Computed values

With PBEsol on rescaled r2SCAN geometries, we obtain for a freestanding 1.12 nm thick membrane with (111) surface orientation, made of RuAl in Pm-3m, #221 (13 atomic layers, both faces Al-terminated, with 6.5 O atoms/nm² adsorbed in an ordered layer on the top face) (remark: not checked against measurements) an E_ads per O atom (vs. ½ O2, negative = exothermic, ZPE excluded) of -2.73 eV.